DFT results

When Ca3SbP (Pnma) is calculated with r²SCAN+rVV10, the bulk/shear modulus ratio is 1.89, the longitudinal sound velocity v_L is 4.95 km s⁻¹, the shear wave velocity is 2.76 km s⁻¹, the mean acoustic wave velocity is 3.07 km s⁻¹, the θ_D is 293 K and the minimum lattice thermal conductivity κ_min is 0.60 W/m·K. We ran DFT-r2SCAN on AlRuCo2C (P4/mmm) (remark: metallic, and in good metals electrons carry most of the heat) and found that its bulk/shear modulus ratio is 1.74, its longitudinal sound velocity v_L is 7.25 km s⁻¹, its shear wave velocity is 4.13 km s⁻¹, its mean acoustic wave velocity is 4.60 km s⁻¹, its θ_D is 613 K and its minimum lattice thermal conductivity κ_min is 1.7 W/m·K. We ran r²SCAN+U on SrFe2(PO4)2·2H2O (C2/m) and found that its b-axis hole effective mass is 22 m0 and its effective hole mass along a direction 4° from the a axis is 42 m0. When Zr(BH4)4 (P-43m) is calculated with r²SCAN+rVV10, the shear modulus is 5.0 GPa, the Young's modulus is 12.5 GPa, the ν is 0.24, the ρ_calc is 1.30 g cm⁻³, the B is 8.1 GPa and the universal anisotropy index (5G_V/G_R + K_V/K_R − 6) is 0.41. In the lab, Zr(BH4)4 (P-43m) shows a density of 1.179 g/cm³. When Mg2Hf2Ti (I4/mmm) is calculated with DFT-r2SCAN, the first-neighbor distance r(Hf–Ti) is 2.98 Å and the shortest Mg–Mg distance is 3.02 Å. When SnIn3Ni (C2/m) is calculated with DFT-r2SCAN, the DOS at the Fermi level (SOC included) is 0.44 per eV per atom. We ran DFT-r2SCAN on BiCaSrF2 (I4mm) and found that its shear modulus is 24.5 GPa, its Young's modulus is 63.3 GPa, its ν is 0.29, its ρ_calc is 5.66 g cm⁻³, its B is 50.6 GPa and its universal anisotropy index (5G_V/G_R + K_V/K_R − 6) is 0.17. When GdSF (P4/nmm) is calculated with DFT-r2SCAN, the electron effective mass in the ab plane is 0.36 m0 and the electron mass parallel to the c-axis is 1.1 m0. We ran r²SCAN+rVV10 on YRbFr2Cl6 (Fm-3m) and found that its max. NQR freq. (Cl) is 1.92 MHz. We ran r²SCAN+U on V3AlO6 (C2) and found that its compression modulus is 155 GPa. We ran r²SCAN+U on FeK2O3 (C2/c) and found that its max. atomic-sphere spin moment m_s is 3.12 Bohr magnetons. When CuAu6 (R-3m) is calculated with DFT-r2SCAN, the CIE L* is 87, the CIELAB a* is 3, the colour coordinate b* is 16 and the colour coordinate C* (CIELAB) is 16. When C24H34N2O2Si2 (P-1) is calculated with DFT-HSE06, the calculated smallest direct gap is 5.07 eV and the calculated band gap in the presence of spin-orbit coupling is 5.07 eV. We ran DFT-r2SCAN on YRuIn5 (P4/mmm) and found that its CIE L* is 78, its CIELAB a* is 0.00, its colour coordinate b* is -4 and its colour coordinate C* (CIELAB) is 4. When Al6Ga12Zn (R-3) is calculated with DFT-r2SCAN, the hyperbolic bandwidth is 0.00 eV and the average imaginary part of the interband relative permittivity (800–2500 nm) is 137. We ran DFT-r2SCAN on OsLi2O4 (P-1) and found that its electron density-of-states effective mass is 9.0 m0, its effective DOS N_c (T = 300 K) is 6.8e+20 per cm³, its energy of the next same-spin conduction band above the lowest conduction band is 0.08 eV, its hole effective mass m_h* is 11 m0, its hole density-of-states effective mass is 12 m0 and its N_V (300 K) is 1e+21 per cm³. When CeSrRb2Te4 (P2/m) is calculated with r²SCAN+rVV10, the distance to the convex hull is 48 meV/atom, the cohesive energy E_c is 3.80 eV per atom, the ρ_calc is 4.74 g cm⁻³ and the ΔH_f (incl. SOC) is -1.554 eV per atom. We ran DFT-r2SCAN on YMg4Au (P-62m) and found that its mean Bader charge on yttrium atoms is 1.38 e, its mean Bader charge on magnesium atoms is 0.63 e and its mean Bader charge on gold atoms is -3.66 e. When Pt4Sr3Sb4 (Immm) is calculated with r²SCAN+rVV10, the optical absorption per unit volume of a small spherical particle in water between 400 and 700 nm is 23 μm²/μm³ and the optical absorption per unit volume of a small spherical particle in water between 700 and 1350 nm is 6.7 μm²/μm³. When MnYbNaS3 (P21/m) is calculated with DFT-HSE06, the calculated band gap E_g is 0.51 eV. When V2Ni2BaO8 (R-3) is calculated with r²SCAN+U shifted to the HSE06 gap, the long-wavelength limit of the optical refractive index n_∞ is 2.09, the optical permittivity ε_opt is 4.37, the index of refraction at 589 nm is 2.15, the Δn(λ → ∞) is 0.019, the Δn at 589 nm is 0.014 and the Abbe no. is 23. We ran DFT-r2SCAN on NbGdNaKO5 (P4/nmm) and found that its electron effective mass m* is 0.87 m0. When InPO4 (C2221) is calculated with DFT-r2SCAN, the principal EFG component V_zz at the In site is 20.0 ×10²¹ V/m², the η_Q(In) is 0.49, the In quadrupolar coupling constant C_Q (absolute value) is 374 MHz, the max. NQR freq. (In) is 61.0 MHz, the principal EFG component V_zz at the P site is -0.80 ×10²¹ V/m² and the η_Q(P) is 0.14. When InLiCs2As2 (Ibam) is calculated with r²SCAN+rVV10, the hole effective mass along the a axis is 0.48 m0, the hole mass parallel to the c-axis is 0.75 m0 and the b-axis hole effective mass is 3.7 m0. We ran DFT-r2SCAN on Cu6AuAl (P-6m2) and found that its Cu 3d PDOS per atom integrated over occupied states is 9.8, its Cu 3d-band center vs. E_F (occupied states) is -3.10 eV, its Au 5d PDOS per atom integrated over occupied states is 9.7, its Au 5d-band center vs. E_F (occupied states) is -5.24 eV, its Al 3p PDOS per atom integrated over occupied states is 2.8 and its Al 3p-band center vs. E_F (occupied states) is -3.92 eV. When Al3CuCa (Pnma) is calculated with DFT-r2SCAN, the principal EFG component V_zz at the Ca site is 1.50 ×10²¹ V/m², the η_Q(Ca) is 0.42, the Ca quadrupolar coupling constant C_Q (absolute value) is 1.48 MHz, the max. NQR freq. (Ca) is 0.312 MHz, the principal EFG component V_zz at the Cu site is 0.89 ×10²¹ V/m² and the η_Q(Cu) is 0.60. When Cs2NaAlH6 (R-3m) is calculated with DFT-HSE06, the calculated band gap E_g is 3.56 eV. When Zr10AuBi6 (P-31m) is calculated with DFT-r2SCAN, the unscreened intraband plasma energy is 2.29 eV, the lowest principal unscreened plasma frequency is 1.89 eV, the lowest-energy plasmon is 16.51 eV, the solar-weighted absorptance of an optically thick sample is 46 %, the daylight transmission at 10 nm thickness is 27 % and the hyperbolic bandwidth is 0.00 eV. When LiTiO(AsO4) (Pnma) is calculated with r²SCAN shifted to the HSE06 gap, the photon energy at which the direct absorption coefficient reaches 1 μm⁻¹ is 5.44 eV, the calculated blueshift of the absorption onset from the bandgap is 0.23 eV, the photon energy at which the direct absorption coefficient reaches 10 μm⁻¹ is 6.03 eV, the absorption coefficient at 589 nm from direct transitions is 0.00 per μm and the ideal PCE at 0.5 μm absorber thickness (direct transitions only) is 0.0 %. We ran DFT-r2SCAN on InCd3Ca4 (I4/mmm) and found that its hyperbolic bandwidth is 0.00 eV and its average imaginary part of the interband relative permittivity (800–2500 nm) is 14. When CeBaNaCl6 (P-31c) is calculated with r²SCAN+U, the distance to the convex hull is 55 meV/atom and the ρ_calc is 2.90 g cm⁻³. We ran DFT-r2SCAN on In2Zn2Sr (I4/mmm) and found that its formation energy per atom is -0.39 eV per atom.